As2Pd2Sr (I4/mmm) / r2SCAN / plasma frequency: 4.85 eV / rms Fermi velocity: 6.98 ×10⁵ m/s / resistivity times mean free path: 14.8 ×10⁻¹⁶ Ω m² / lowest plasma frequency: 4.38 eV / highest plasma frequency: 5.67 eV / resistivity times mean free path along best axis: 11.4 ×10⁻¹⁶ Ω m²
BaMo2(PO4)3 (R-3c) / r2SCAN+U / states at the Fermi level per eV per atom of its element (Ba 5d): 0.020 / states at the Fermi level per eV per atom of its element (Mo 4d): 0.86 / states at the Fermi level per eV per atom of its element (P 3p): 0.008 / states at the Fermi level per eV per atom of its element (O 2p): 0.079
Ra3Fe2CmO9 (P-3m1) / HSE06 / sizes of the largest moments within atomic spheres (Cm): 5.24 μB / sizes of the largest moments within atomic spheres (Fe): 3.86 μB / sizes of the largest moments within atomic spheres (O): 0.18 μB
As3AuBa2 (Fmmm) / HSE06 / calculated band gap: 0.00 eV
Ba4KO12Sb3 (Im-3m) / r2SCAN / electrons per atom (filled shells, Sb 5p): 1.1 / band centre from the valence band top (filled shells, Sb 5p): -4.13 eV / electrons per atom (filled shells, O 2p): 5.2 / band centre from the valence band top (filled shells, O 2p): -1.68 eV
BaGeLa (Cmcm) / r2SCAN / mean Bader basin volume (Ba): 34.1 Å³ / mean Bader basin volume (La): 33.4 Å³ / mean Bader basin volume (Ge): 43.5 Å³
Ga4La2PtZn3 (P-4m2) / r2SCAN / electrons per atom (filled shells, La 5d): 2.3 / band centre from the Fermi level (filled shells, La 5d): -2.29 eV / electrons per atom (filled shells, La 4f): 0.2 / band centre from the Fermi level (filled shells, La 4f): -1.68 eV / electrons per atom (filled shells, Pt 5d): 9.0 / band centre from the Fermi level (filled shells, Pt 5d): -3.30 eV
TiOBr (titanium oxybromide) (Pmmn) / r2SCAN+U+rVV10 shifted to the HSE06 gap / refractive index at 589 nm (along a): 2.15 / refractive index at 589 nm (along b): 2.11 / refractive index at 589 nm (along c): 2.10
Na3NpSe6Sn2 (C2/m) / r2SCAN+rVV10 / states at the Fermi level per eV per atom of its element (Np 6d): 0.15 / states at the Fermi level per eV per atom of its element (Np 5f): 0.50 / states at the Fermi level per eV per atom of its element (Sn 5s): 0.49 / states at the Fermi level per eV per atom of its element (Sn 5p): 0.026 / states at the Fermi level per eV per atom of its element (Se 4p): 0.33
YOF (yttrium oxyfluoride) (Pbca) / r2SCAN shifted to the HSE06 gap / refractive index at 589 nm (along a): 1.79 / refractive index at 589 nm (along b): 1.78 / refractive index at 589 nm (along c): 1.80 [experimental value: YOF (orthorhombic): refractive index 1.76 (at 589 nm)]
Be8Mo3Os (P3m1) / r2SCAN / mean Bader basin volume (Mo): 16.9 Å³ / mean Bader basin volume (Os): 26.7 Å³ / mean Bader basin volume (Be): 4.5 Å³
Sr2PtZn3Al4 (P-4m2) / r2SCAN / states at Fermi level with spin-orbit coupling: 0.43 per eV per atom
CoScTe (F-43m) / r2SCAN / shear modulus: 74.1 GPa / Young's modulus: 184 GPa / Poisson ratio: 0.25 / density: 7.05 g/cm³ / hydrostatic bulk modulus: 121 GPa / universal anisotropy index: 0.13
Hf2In3Mg3 (Pmmm) / r2SCAN / bulk modulus: 78 GPa
C12H12Br2N4O3 (P21) / r2SCAN+rVV10 shifted to the HSE06 gap / onset of direct absorption at 1 per μm: 4.40 eV / calculated onset above band gap: 0.00 eV / onset of direct absorption at 10 per μm: 4.40 eV / direct absorption at 589 nm: 0.00 per μm / efficiency of an ideal solar cell 0.5 μm thick by direct absorption: 0.0 %
NbNi15Sn4 (P4/mmm) / r2SCAN / resistivity times mean free path along worst axis: 93.4 ×10⁻¹⁶ Ω m²